First-principles data

When the GdNi₉In₂ (001) surface (P4/mbm) is calculated with r2SCAN meta-GGA, the surface energy γ is 1.60 J/m².

When the (1-10) surface of Pb15Tm8MgSb8O48 (P1) is calculated with r2SCAN meta-GGA, the surface energy γ is 0.83 J/m².

We ran r2SCAN meta-GGA on the CsAg₂In (001) surface (Pmmn) and found that its surface energy γ is 0.18 J/m².

We ran r2SCAN meta-GGA on the Nb₂Al (310) surface (P4₂/mnm) and found that its surface energy γ is 2.37 J/m².

We ran r2SCAN meta-GGA on the Zr₆CN₂ (210) surface (P4₂/mnm) and found that its surface energy γ is 2.07 J/m².

When the (201) surface of Mn3Pd7 (C2/m) is calculated with r2SCAN meta-GGA, the surface energy γ is 1.74 J/m².

We ran r2SCAN+rVV10 on the Hf₂TcPd (211) surface (Fm-3m) and found that its surface energy γ is 2.61 J/m².

We ran r2SCAN meta-GGA on the Sr₂YAg₅S₆ (10-1) surface (C2/m) (remark: perhaps lowered by a distortion) and found that its surface energy γ is 0.57 J/m².

We ran r2SCAN+rVV10 on the NaYbS₂ (10-14) surface (R-3m) and found that its surface energy γ is 0.62 J/m².

We ran r2SCAN meta-GGA on the Sr₃SbBO₃ (0001) surface (P6₃/mmc) (remark: may be polar) and found that its surface energy γ is 0.90 J/m².

We ran DFT (PBEsol) on the (10-11) surface of Zr2CSe MAX phase (P63/mmc) and found that its surface energy γ is 1.97 J/m².

We ran r2SCAN+rVV10 on the Sc₅CuIn₃ (30-34) surface (P6₃/mcm) and found that its surface energy γ is 1.46 J/m².

We ran r2SCAN+rVV10 on the CuBe₂GaSe₄ (111) surface (I-42m) (remark: may be polar) and found that its surface energy γ is 0.83 J/m².

When the Dy₅Ge₃C (0001) surface (P6₃/mcm) is calculated with r2SCAN meta-GGA, the surface energy γ is 1.09 J/m².

We ran r2SCAN meta-GGA on the (110) surface of NdPt2Zn9 (I41/amd) and found that its surface energy γ is 1.19 J/m².

When the InTeS (010) surface (P2₁/c) is calculated with r2SCAN+rVV10, the surface energy γ is 0.43 J/m².

We ran r2SCAN+rVV10 on the ZnTe (11-23) surface (P6₃mc) (remark: perhaps lowered by a distortion) and found that its surface energy γ is 0.54 J/m². When ZnTe (F-43m) is measured, the surface energy is 0.56 J/m² ((110) face, fracture energy, fracture experiments).

We ran r2SCAN meta-GGA on the (111) surface of V2Mo13 (P-1) and found that its surface energy γ is 3.30 J/m².

We ran r2SCAN meta-GGA on the Hf₅Pb₃B (10-10) surface (P6₃/mcm) and found that its surface energy γ is 1.18 J/m².

When the CuPt-ordered InSb₀.₅As₀.₅ (10-11) surface is calculated with r2SCAN+rVV10, the surface energy γ is 0.68 J/m².

We ran r2SCAN meta-GGA on the VMoC (01-12) surface (P3m1) and found that its surface energy γ is 2.76 J/m².

When the MgZn₁₅Si₈O₄₀ (021) surface (P1) is calculated with r2SCAN meta-GGA, the surface energy γ is 0.72 J/m².

We ran r2SCAN meta-GGA on the (113) surface of Hf2ZnSb3 (P-4m2) and found that its surface energy γ is 1.01 J/m².

When the (001) surface of Cu8Al7NbO16 (R-3m) is calculated with r2SCAN meta-GGA, the surface energy γ is 0.77 J/m².